Simulation summary

Within DFT (PBE), MoHfC2 (P-3m1) is found to have a density of states within about 0.2 eV of the Fermi level of 0.390 states/eV per atom and a mean Fermi velocity of 3.352 10⁵ m/s.
CsCl-type AgCd was studied in DFT (PBEsol), where its density of states within about 0.2 eV of the Fermi level equals 0.250 states/eV per atom, its mean Fermi velocity equals 14.60 10⁵ m/s, its Drude plasma energy (mean over directions) equals 9.244 eV and its resistivity times mean free path, ρλ (mean over directions) equals 8.860 10⁻¹⁶ Ω m².
Within DFT (PBE), osmium (P63/mmc) (at p = 3 GPa) is found to have a density of states within about 0.2 eV of the Fermi level of 0.595 states/eV per atom, a mean Fermi velocity of 7.751 10⁵ m/s, a Drude plasma energy (mean over directions) of 8.418 eV, a Drude plasma energy (in the basal plane) of 7.932 eV, a Drude plasma energy (along c) of 9.313 eV and a resistivity times mean free path, ρλ (mean over directions) of 5.560 10⁻¹⁶ Ω m².
Within DFT (PBE), L11 PtCu (R-3m) ((0001) in-plane biaxial strain of +1%) (remark: doubtful) is found to have a density of states within about 0.2 eV of the Fermi level of 0.463 states/eV per atom and a mean in-plane stress, positive in tension of 3.297 GPa.